{"compound": "ZrNi2", "space_group": "Fd-3m", "method": "r2SCAN meta-GGA", "mean Bader atomic volume of zirconium [Å³]": 13.8, "mean Bader atomic volume of nickel [Å³]": 13.8}
{"compound": "La2P4Rh3Zn", "space_group": "P-4m2, no. 115", "method": "r2SCAN meta-GGA", "mean Bader atomic volume of lanthanum [Å³]": 20.0, "mean Bader atomic volume of rhodium [Å³]": 17.2, "mean Bader atomic volume of zinc [Å³]": 12.7, "mean Bader atomic volume of phosphorus [Å³]": 17.1}
{"compound": "In2Mg5Sn", "space_group": "Immm, no. 71", "method": "r2SCAN meta-GGA", "mean Bader atomic volume of magnesium [Å³]": 9.4, "mean Bader atomic volume of indium [Å³]": 42.5, "mean Bader atomic volume of tin [Å³]": 48.4}
{"compound": "HgZr", "space_group": "P4/mmm, no. 123", "method": "r2SCAN meta-GGA", "mean Bader atomic volume of zirconium [Å³]": 16.7, "mean Bader atomic volume of mercury [Å³]": 25.9}
{"compound": "BCrMgO4", "space_group": "Pnma, no. 62", "method": "r2SCAN+U", "mean Bader atomic volume of magnesium [Å³]": 4.7, "mean Bader atomic volume of chromium [Å³]": 7.8, "mean Bader atomic volume of boron [Å³]": 1.2, "mean Bader atomic volume of oxygen [Å³]": 12.5}
{"compound": "La4PdN2", "space_group": "Cmcm", "method": "r2SCAN meta-GGA", "mean Bader atomic volume of lanthanum [Å³]": 23.8, "mean Bader atomic volume of palladium [Å³]": 31.6, "mean Bader atomic volume of nitrogen [Å³]": 16.8}
{"compound": "As3AuCa2Zn2", "space_group": "P6_3/mmc, no. 194", "method": "r2SCAN meta-GGA", "mean Bader atomic volume of calcium [Å³]": 14.0, "mean Bader atomic volume of gold [Å³]": 25.5, "mean Bader atomic volume of zinc [Å³]": 16.0, "mean Bader atomic volume of arsenic [Å³]": 29.4}
{"compound": "Br3PS2Sr6", "space_group": "C2/m, no. 12", "method": "r2SCAN+rVV10", "mean Bader atomic volume of strontium [Å³]": 20.1, "mean Bader atomic volume of phosphorus [Å³]": 40.8, "mean Bader atomic volume of sulfur [Å³]": 35.8, "mean Bader atomic volume of bromine [Å³]": 38.9}
{"compound": "Ag2AsBaS4", "space_group": "I222, no. 23", "method": "r2SCAN+rVV10", "mean Bader atomic volume of silver [Å³]": 21.3, "mean Bader atomic volume of barium [Å³]": 26.2, "mean Bader atomic volume of arsenic [Å³]": 16.4, "mean Bader atomic volume of sulfur [Å³]": 26.5}
{"compound": "Ba4NSb", "space_group": "C2/c, no. 15", "method": "r2SCAN+rVV10", "mean Bader atomic volume of barium [Å³]": 47.7, "mean Bader atomic volume of antimony [Å³]": 61.5, "mean Bader atomic volume of nitrogen [Å³]": 24.3}
{"compound": "AlTaZr2", "space_group": "Pmmm, no. 47", "method": "r2SCAN meta-GGA", "mean Bader atomic volume of zirconium [Å³]": 16.9, "mean Bader atomic volume of tantalum [Å³]": 24.8, "mean Bader atomic volume of aluminum [Å³]": 21.4}
{"compound": "AuSTl", "space_group": "Pmma, no. 51", "method": "r2SCAN+rVV10", "mean Bader atomic volume of thallium [Å³]": 27.9, "mean Bader atomic volume of gold [Å³]": 24.2, "mean Bader atomic volume of sulfur [Å³]": 25.4}